DFT results

Q: What does SevenNet-0 (machine-learned potential) give for NbFe₂Al in Fm3̄m (lattice fixed to that of VFe₂Al) (remark: without LO-TO splitting)?
A: The maximum zone-center phonon frequency (no LO-TO splitting) is 412 cm-1.